- Sr3Au9Ag2 in C2/m: WC DOS within ~0.4 eV of E_F 0.283 states/eV per atom